Task: estimate the PBE+D3(BJ) result for a 2D form of PbTl2GeTe2 (R3m) (1 layer).
Answer: cleaving energy 0.38 J/m²

Q: What does r2SCAN meta-GGA give for As on the S site (As_S) (5-fold site) in Ba2CuHgS4 (P4/mmm) (1 in 16)?
A: The lattice parameter along the a axis is 4.569 Å, the unit-cell edge length c is 11.16 Å, the mean dopant–nearest-neighbour distance is 2.431 Å and the change in average atomic volume is -0.571 %.

Q: What does DFT (PBEsol) give for B on the C site (B_C) in Si3C (R3m) (6.25% B)?
A: The lattice parameter along the a axis is 3.305 Å, the unit-cell edge length c is 18.05 Å, the average of the 4 shortest interatomic distances from the doping site is 2.013 Å and the change in average atomic volume is 0.768 %.

Task: estimate the DFT (PBEsol) result for ordered Mg0.8Zn0.2O (I4/m).
Answer: lowest ω_opt(Γ) (< 0 if imaginary) 195.5 1/cm, orientationally averaged electronic relative permittivity εr,∞ 3.540, long-wavelength index of refraction (isotropic average) 1.881 and refractive index difference ne − no 0.021